Simulation summary

formula  space group  case  method  volume per atom [Å³ per atom]
ordered InP0.75As0.25  #25  -  hybrid DFT (HSE06)  26
W2Ru  #65  -  PET-OMat-S (machine-learned potential)  16
Li3AgBr3I  #8  -  hybrid DFT (HSE06)  28
Ba2LaAu  #123  -  hybrid DFT (HSE06)  42
Sn3S2Se4  #156  -0.5% uniaxial deformation along [0001]  SevenNet-l3i5+D3(BJ) (machine-learned potential)  25
Cs2HgSnSe4  #82  -  hybrid DFT (HSE06)  37
MgCu2Al  #12  -  DFT (r2SCAN)  14
In6N2AsPSb2  #8  -  DFT (PBEsol)  25